Computed values

LAK on r²SCAN geometries predicts that an In atom (bonded to 5 O; 3.79 Å from the defect) at interstitial H (charge +1; as a hydroxyl; nearest metals Zn at 2.5 Å, Zn at 2.6 Å, In at 2.7 Å, Zn at 2.9 Å and Zn at 3.0 Å) in InGaZnO4 (amorphous, quench rate = 3 K/ps) (remark: such values missed their lab check, which had only other elements; a learned potential made the glass) has a quadrupole coupling C_Q of ¹¹⁵In of -145 MHz.